Computed values

WSeBr (F4̄3m, cubic); mBJ; computed minimum direct gap minus fundamental gap with the modified Becke–Johnson potential: 0.00 eV
vacancy-ordered double perovskite Cs₂SnCl₆; mBJ; computed minimum direct gap minus fundamental gap with the modified Becke–Johnson potential: 0.00 eV
NaAlTe2 (I-42d); mBJ; computed minimum direct gap minus fundamental gap with the modified Becke–Johnson potential: 0.11 eV
KTeF₅ (P4/nmm, tetragonal); mBJ; computed minimum direct gap minus fundamental gap with the modified Becke–Johnson potential: 0.00 eV
K₃AsSe₃ (P2₁3, cubic); mBJ; computed minimum direct gap minus fundamental gap with the modified Becke–Johnson potential: 0.00 eV
O3-NaScO₂; mBJ; computed minimum direct gap minus fundamental gap with the modified Becke–Johnson potential: 0.49 eV
Sr₂BiInO₆ (R3̄, rhombohedral); mBJ; computed minimum direct gap minus fundamental gap with the modified Becke–Johnson potential: 0.00 eV